Simulation summary

PBEsol run on NaInAs (C2/m), (001)-plane biaxial strain: +1% finished: cell volume per atom = 24.7 Å^3/atom